compound; system; functional; remark; infrared band strength per cell, summed over the two in-plane axes [km/mol]
SiO2 (amorphous, surface OH: 4.1 nm⁻²); "band of the rock of CH3 bonded to N (the 3rd highest in wavenumber of 3 such; 4 modes per cell) at the reacting site before the step O-H* + O-Hf(C5H5)(NMe2)2* → (O)2Hf(C5H5)(NMe2)* + HNMe2 (earlier: HfCp(NMe2)3 binds at O-H and loses NMe2 as HNMe2), in-plane cell area of 1.5 nm²"; GGA-PBEsol; "not checked against measurements; one small patch, and a learned potential made the glass; rough, from few k-points"; 9.1